Simulation summary

Compound  Space group  System  experimental value  Theory  Remark  Calculated band gap [eV]
Ti2ZnCdMg4  P4/mmm  2 + 2 superlattice  -  HSE06  -  0.00
orthorhombic ZrTa₃Al₂  Fmm2, no. 42  -  -  LAK  -  0.00
tetragonal Zr₂PtCo₃Ge₄  P4̄m2, no. 115  -  -  HSE06  -  0.00
trigonal LaAgCdP₂  P3m1, no. 156  -  -  PBEsol0  -  1.80
monoclinic Sb₃TeS  P2/m, no. 10  superlattice with 1/1 periodicity  -  r2SCAN  -  0.00
Mg2Pt2AlGa  P-6m2  1 + 1 superlattice  -  PBEsol  -  0.00
hexagonal YNi  P6₃/mmc, no. 194  -  -  HSE06  -  0.00
cubic Laves phase NbCo₂  -  -  band gap 0 eV (MgCu2 type, a metal, no gap)  MN15-L  -  0.00
tetragonal LaCePt₈  P4/mmm, no. 123  superlattice with 1/1 periodicity  -  LDA  -  0.00
monoclinic ordered Zr₂Te₀.₅Se₀.₅  C2/m, no. 12  -  -  HSE12s  -  0.00
monoclinic SrCoPdGa  P2₁/m, no. 11  superlattice with 2/2 periodicity  -  PBEsol+DMFT  -  0.00
orthorhombic Pb₂CdS₃  Immm, no. 71  -  -  HSE06  -  1.17
BaSrFeRuO6  F-43m  1 + 1 superlattice  -  PBEsol+SOC  not the ground state  0.00
monoclinic LaCuHgAu  C2/m, no. 12  superlattice with 2/2 periodicity  -  HISS  -  0.00
trigonal Co₄PdPtNi₆  P3m1, no. 156  superlattice with 1/1 periodicity  -  PBEsol+SOC  -  0.00
HfZrZnN  C2/m  2 + 2 superlattice  -  r2SCAN  -  0.00